Compound, Space group, Method, Remark, Result
K2Cu, P6/mmm, LDA, without LO-TO splitting, highest optical phonon frequency at Γ 146 cm-1
AgCd2AlSe4, Pmm2, r²SCAN+D3(BJ), doubtful: it includes the strain energy of another functional's geometry, energy per atom referenced to the I-42m atomic arrangement 63.47 meV per atom